Computed values

orthorhombic Zn₂CdTe₃ in Cmc2₁, No. 36, (100) surface, film thickness 13.1 Å
functional: HISS
theoretical band gap: 2.86 eV

orthorhombic MgScGa in Pnma, No. 62, (001) surface, film thickness 12.5 Å
functional: PET-OMat-S (machine-learned potential)
surface energy: 1.18 J/m2

tetragonal Rb₄IrO₄ in I4/m, No. 87, (100) surface, film thickness 4.1 Å
functional: DFT-PBEsol
remark: not the ground state
work function: 1.51 eV

hexagonal UCoGa in P6̄2m, No. 189
functional: DFT (LDA)
density of states within about 0.4 eV of the Fermi level: 1.654 states/eV per atom
spin polarisation near the Fermi level: 26.72 %
largest spin moment on one atom: 0.836 μB

tetragonal HfPd₂Ag in P4/mmm, No. 123
functional: r2SCAN+D3(BJ)-ATM+SOC
density of states within about 0.4 eV of the Fermi level: 0.330 states/eV per atom

MgZnHf2N4 in C2
functional: SevenNet-0+D3(BJ) (machine-learned potential)
energy of mixing from ZnHfN2 and MgHfN2 in the I-42d structure: 2.750 meV/atom

stannite Cu₂HgSnSe₄
functional: MACE-MPA-0 (machine-learned potential)
energy of formation: -0.29 eV/atom

rhombohedral Sr₃V₂O₈ (strontium orthovanadate) in R3̄m, No. 166, Ta_V, substituted fraction x = 1/4
functional: DFT-r2SCAN
lattice constant a: 5.695 Å
lattice constant c: 20.11 Å
mean distance from the doped site to its 4 nearest neighbours: 1.836 Å
change in volume per atom: 3.037 %

SrNiTeO6 in P312, (11-20) surface, 5.0 Å film
functional: DFT-HSE06
theoretical band gap: 3.30 eV

tetragonal RbK₂Mn₂F₇ in I4/mmm, No. 139, Ga_Mn, substituted fraction x = 1/4
functional: DFT-r2SCAN
remark: not the ground state; doubtful
lattice constant c: 21.80 Å
mean distance from the doped site to its 6 nearest neighbours: 2.143 Å

spinel nickel germanate, Se_Ni, 25% Se-doped
functional: mBEEF
remark: doubtful: the cell's symmetry or starting geometry may have kept it from a lower structure
net spin moment of the cell: 3.971 μB
largest spin moment on one atom: 1.644 μB

In5GaSb6 in Pmm2, Sn substituting for In (site 1 of 3), 1 in 20
functional: DFT-HSE06
remark: doubtful: it includes the strain energy of another functional's geometry
substitution energy: 0.88 eV

ramsdellite titanium dioxide in Pnma, No. 62
functional: AM05
theoretical widest gap near the Fermi level: 2.506 eV
theoretical gap between filled and empty levels: 2.506 eV
expt.: TiO2 (phase not stated): band gap = 3.2 eV (pure)

cubic RuIr₃ in Pm3̄m, No. 221
functional: DFT-r2SCAN
volume: 14.0 Å³/atom

SrCdNi6O8 in Pm-3
functional: PBEsol+DMFT
largest lasting moment of a d shell in the paramagnet: 1.815 μB
largest instantaneous moment of a d shell: 1.870 μB

monoclinic ordered Ba₂Si₀.₅Ge₀.₅Te₄ in Pm, No. 6
functional: DFT-PBEsol
remark: doubtful: two programs disagree under PBEsol
mean electron mass: 0.57 m_e

hexagonal Hf₂Co₁₂Si₇ in P6̄, No. 174, Vac_Co[0] (9-fold site), 42-atom supercell, referenced to the pure elements
functional: MACE-MPA-0+D3(BJ) (machine-learned potential)
defect formation energy: 2.23 eV

tetragonal MgY₂Sc in P4/mmm, No. 123, (110) surface, film thickness 12.4 Å
functional: optPBE-vdW
surface energy: 1.04 J/m2

Pt2NiCuAl6 in P3m1
functional: DFT-r2SCAN
volume: 15.1 Å³/atom

Ca5Pd4Ag in P4/mmm, (101) surface, 6.9 Å film
functional: r2SCAN+SOC
work function: 3.20 eV

orthorhombic MnCuPt₈Pd₆ in Cmmm, No. 65
functional: vdW-DF2
remark: doubtful: it includes the strain energy of another functional's geometry
energy of formation: 0.08 eV/atom

rhombohedral In₂PbBr₆ in R3, No. 146, Cuᵢ[0], 36-atom simulation cell
functional: B1WC
theoretical widest gap near the Fermi level: 1.282 eV
theoretical gap between filled and empty levels: 1.010 eV
net spin moment of the cell: 1 μB
largest spin moment on one atom: 0.356 μB

tetragonal YGaAl₆N₈ in P4̄2m, No. 111, Ba_Y, substituted fraction x = 1/4
functional: DFT (LDA)
remark: doubtful: it includes the strain energy of another functional's geometry
substitution energy: 5.37 eV

tetragonal ScCoNiGe₂ in I4̄m2, No. 119
functional: DFT-PBEsol
remark: without LO-TO splitting
top optical phonon: 304 cm-1